DFT results

[hybrid DFT (HSE06)] 4H-SiC(11-20) with an overlayer of SiO2, Si atom (bonded to 3 C at 1.88 to 1.97 Å and 1 Si at 2.44 Å; 1.9 Å from the defect's centre; 2.4 Å into the 4H-SiC from the interface) at a C vacancy (charge -2; 3.8 Å into the 4H-SiC from the interface) in a stack (remark: one small model of the interface): intrinsic-atomic-orbital (IAO) charge of Si (ground state) = 0.64 e
[DFT (r2SCAN)] MoSi2 (space group I4/mmm, #139), C11b structure, in compression along [100], other stresses relaxed (remark: past the first instability in r2SCAN): volume change (at 17% compressive strain) = -0.6 %, volume change (at 18% compressive strain) = -0.2 %
[r2SCAN+rVV10] pristine W(110), reaction MoCl5 → MoCl4* + Cl* at a full inhibitor layer of trichloro(propyl)silane (bound by Si(nPr)Cl3 → SiC3H7* + 3 Cl*; 1.3 per nm²), 1.48 nm² cell (remark: not checked against measurements; from a constrained structure, not a true saddle; the inhibitors move aside, over an unknown barrier): transition-state energy (relative to the separated reactants) = -5.61 eV, shift of the transition-state energy by the inhibitor (inhibited less uninhibited surface, each at its best site) = 1.15 eV
[r2SCAN+rVV10] 2-atom Mo cluster on the bare GaN(10-10) surface, lowest flat-lying form: shortest Mo-Mo distance within the cluster = 2.16 Å, shortest distance to a surface N atom = 1.96 Å, net Bader charge on the cluster = 0.96 e, net Hirshfeld spin moment on the cluster = 0.0 μB, adhesion energy against the free cluster frozen in this shape (positive if bound) = 4.73 eV
[r2SCAN+SOC + Boltzmann transport with a constant mean free path] LaNi (space group Cmcm, #63), r2SCAN structure, axes a < c < b (remark: the same calculation in r2SCAN missed its lab check; so anisotropic that a polycrystal's value can lie far from the mean): apparent carrier density from the size of the mean Hall coefficient at 295 K = 5.88 ×10²² cm⁻³, Hall mobility at 295 K per nm of mean free path = 0.881 cm²/(V s)
[DFT (r2SCAN)] a-InGaZnO4 (low density, 5.53 g/cc), O atom (bonded to 3 In and 1 Zn; 2.88 Å from the defect) at an O vacancy holding one H (charge -1; as H on metal; the missing O was bonded to 3 In and 1 Ga; nearest metals Ga at 2.0 Å, In at 2.2 Å, In at 2.3 Å, In at 2.7 Å and In at 3.0 Å) (remark: not checked against measurements; a learned potential made the glass; metals trap two of the electrons, and in HSE06 such forms are almost never as stable as charge +1; without the cell's charged background, about 0.2 eV higher per unit of positive charge; with the core hole its sign may differ): initial-state O 1s binding-energy shift (relative to its element's mean in the defect-free film) = 0.42 eV, initial-state O 1s binding-energy shift (relative to the same atom without the defect) = 0.00 eV
[PBE0-D3(BJ)//ωB97X-D3(BJ)] gas-phase dissociative electron attachment e⁻ + GeMe2(SiH3) → GeMe(SiH3)⁻ + CH3 (remark: not checked against measurements): thermochemical threshold energy at 0 K = 0.95 eV
[DFT (r2SCAN)] an O vacancy holding one H in amorphous Ga-Zn oxide (Ga:Zn = 1:5), charge -1, with H bonded to Ga at 1.59 Å, Zn at 1.96 Å, and 2.42 Å from the nearest O (remark: a learned potential made the glass; this method's wavenumbers just missed their lab check): highest harmonic wavenumber of H = 1769 cm-1, Bader charge of H = -0.44 e
[scalar-relativistic PBE0] an isolated pair of neutral Re atoms, lowest electronic state found, spin-unrestricted (remark: unlike r2SCAN's): net number of unpaired spins (0.45 Å apart) = 0.00, net number of unpaired spins (1.3 Å apart) = 2
[HSE06 on r2SCAN geometries] amorphous 3:1:1 indium-gallium-zinc oxide, H atom (of a hydroxyl; nearest O at 0.997 and 1.75 Å; its O has Ga at 1.85 Å (which has 4 O), In at 2.10 Å (5 O)) at interstitial H (charge -1; as a hydroxyl; nearest metals Ga at 2.5 Å, In at 2.7 Å, In at 3.0 Å, In at 3.0 Å and In at 3.3 Å) (remark: such values missed their lab check, which had only other elements; a learned potential made the glass; it may ionize in a larger cell; metals trap two of the electrons, and in HSE06 such forms are almost never as stable as charge +1; includes a lasting rearrangement of the glass): quadrupole coupling C_Q of ²H = 0.201 MHz, field-gradient asymmetry η = 0.12
[r2SCAN+rVV10] Ru(0001), with a quarter layer of O in hcp hollows (2×2), C atom (bonded to 3 H and O; one of 4 alike) of intact adsorbed Hf(OMe)4, coverage 0.99 per nm²: shortest bond length C-H = 1.09 Å, longest bond length C-H = 1.10 Å, bond length C-O = 1.40 Å, height above the adsorbate-free surface's top heavy atom = 2.4 Å
[ωB97M(2)//PBE0-D3(BJ)] gas-phase reaction Ga(Me-amd)3 + H2O → Ga(OH)(Me-amd)2 + HMe-amd, Me-amd: N,N'-dimethylacetamidinato (remark: not checked against measurements; the saddle lies below the separated products; the reactants first form a complex; the barrier from the reactants' complex may be much higher): activation enthalpy at 298 K (one step, from separated reactants) = -49.4 kJ/mol
[DFT (PBEsol)] α-cristobalite SiO2(101) with 4.9 single silanols per nm², band of the Si-O stretch of OH bonded to Si (mixed with the bend of OH bonded to Si; motion of the slab's own bonds; the lower in wavenumber of 2 such; one mode per cell) at the reacting site after the step Hf-O-H* + ZrCl4 → Hf-O-ZrCl3* + HCl (earlier: HfCl4 binds at O-H and loses Cl as HCl, then H2O replaces the grafted group's Cl with OH, releasing HCl (three times)), 1.6 nm² cell (remark: not checked against measurements; the product may have lower forms): infrared intensity (per cell, field normal to the surface) = 14 km/mol
[DFT (PBEsol)] Al on N's site in a stack of amorphous HfO2 and amorphous SiO2 between TiN(001) electrodes with 1.7 more O per nm², 2.3 Å from the electrode's outer plane at interface 1 (with the amorphous HfO2), at a site bonded to 5 Ti, 8.6×10¹³ per cm² (remark: one site in one model; the defect moves or rebonds away from this site; includes another atom's leaving its site; includes a wider rearrangement of the stack; not checked against measurements): formation energy at the electrode's Fermi level (against fcc Al and N2 molecules) = 2.96 eV
[r2SCAN+rVV10] monoclinic ZrO2, space group P21/c, doped with dysprosium (18.8% of cation sites) and containing 4.69% compensating oxygen vacancies, stress-free, one quasi-random Zr26Dy6O61 cell (remark: not checked against measurements): mean optical permittivity = 4.65
[DD-PBE0] O interstitial in amorphous In-Ga-Zn-O (In:Ga:Zn = 1:4:1), at a site where it rests at charge 0 as a peroxide ion, with O bonded to Ga at 2.03 Å, Ga at 2.10 Å, and O bonded to Zn at 2.03 Å, In at 2.17 Å, In at 2.25 Å, Fermi level at the conduction band minimum, against ½O2 (remark: a learned potential made the glass; not checked against measurements, and a related check on crystals missed; one site in one model): formation energy (charge 0) = 0.88 eV, formation energy (charge -2) = -3.05 eV